Crystal & System & Method & Remark & Energy relative to 0.75 perovskite SrTiO3 + 0.25 perovskite SrHfO3 [meV per formula unit] \\
\hline
perovskite-type SrTiO$_3$ in which hafnium replaces 2 of the titanium atoms in 8 formula units & one quasi-random cell, stress-free & r2SCAN+rVV10 & not checked against measurements & 56.4 \\